Computed values

[r2SCAN with a full core hole] amorphous In-Ga oxide (In:Ga = 1:1), O atom (neighbours Ga at 1.92 Å (which has 4 O), Ga at 2.09 Å (5 O), In at 2.25 Å (6 O), In at 2.28 Å (6 O)), defect-free, quenched sample 1, 1 eV broadening, energy scale calibrated to ZnO's measured peak (remark: such values missed their lab check; a learned potential made the glass): X-ray absorption onset E_onset at the O K edge (0.25 Mb criterion) = 532.45 eV, O K-edge XAS centroid (528–548 eV) = 538.21 eV, photon energy of the 1st of 3 absorption maxima at the oxygen K edge = 533.9 eV, O K-edge absorption peak energy (2nd of 3 peaks) = 537.4 eV, energy of the 3rd of 3 absorption maxima at the oxygen K edge = 539.1 eV
[LAK with a full core hole on r2SCAN geometries] amorphous In-Ga-Zn-O (In:Ga:Zn = 4:1:1), O atom (neighbours Ga at 1.82 Å (which has 4 O), In at 2.11 Å (6 O), In at 2.34 Å (6 O)), defect-free, quenched sample 3, 1 eV broadening, energy scale calibrated to ZnO's measured peak (remark: such values missed their lab check; a learned potential made the glass): X-ray absorption onset E_onset at the O K edge (0.25 Mb criterion) = 531.36 eV, O K-edge XAS centroid (528–548 eV) = 538.27 eV, photon energy of the 1st of 3 absorption maxima at the oxygen K edge = 533.4 eV, O K-edge absorption peak energy (2nd of 3 peaks) = 537.6 eV, energy of the 3rd of 3 absorption maxima at the oxygen K edge = 545.5 eV
[r2SCAN with a full core hole] In-Zn-O in the amorphous phase (In:Zn at. ratio 1:3), O atom (neighbours Zn at 1.89 Å (which has 4 O), Zn at 1.94 Å (4 O), Zn at 1.98 Å (4 O), Zn at 2.08 Å (4 O)), defect-free, quenched sample 2, 1 eV broadening, energy scale calibrated to ZnO's measured peak (remark: such values missed their lab check; a learned potential made the glass): X-ray absorption onset E_onset at the O K edge (0.25 Mb criterion) = 532.27 eV, O K-edge XAS centroid (528–548 eV) = 538.74 eV, photon energy of the 1st of 3 absorption maxima at the oxygen K edge = 534.7 eV, O K-edge absorption peak energy (2nd of 3 peaks) = 537.6 eV, energy of the 3rd of 3 absorption maxima at the oxygen K edge = 545.1 eV
[r2SCAN with a full core hole] In-Zn-O in the amorphous phase (In:Zn at. ratio 1:1), O atom (neighbours Zn at 2.04 Å (which has 4 O), In at 2.15 Å (6 O), In at 2.18 Å (6 O), In at 2.41 Å (6 O)), defect-free, quenched sample 4, 1 eV broadening, energy scale calibrated to ZnO's measured peak (remark: such values missed their lab check; a learned potential made the glass): X-ray absorption onset E_onset at the O K edge (0.25 Mb criterion) = 531.67 eV, O K-edge XAS centroid (528–548 eV) = 537.87 eV, photon energy of the 1st of 3 absorption maxima at the oxygen K edge = 534.2 eV, O K-edge absorption peak energy (2nd of 3 peaks) = 536.5 eV, energy of the 3rd of 3 absorption maxima at the oxygen K edge = 538.8 eV